Task: estimate the DFT (r2SCAN) result for Pt$_6$ZnIn [P4/mmm, #123].
Answer: permittivity at 633 nm (ε1) 3.9 and permittivity at 633 nm (ε2) 35

Q: What does r²SCAN+rVV10 give for RbHg$_2$I [Cmcm, #63]?
A: The volume is 37.3 Å³/atom.